Simulation summary

* Al_Hf in the TiN(001)/m-HfO2(010)/TiN(001) stack, monoclinic HfO2 region, 5.7 Å away from the last atomic plane of the electrode at interface 1, bonded to 6×O, 9.4×10¹³ cm⁻²: HSE06 hybrid DFT (remark: one site in one model; includes another atom's leaving its site; includes a wider rearrangement of the stack; a hybrid's energy for a metal is a doubtful reference; not checked against measurements) formation energy at the Fermi level of the electrode, with fcc Al and hcp Hf as reservoirs 0.14 eV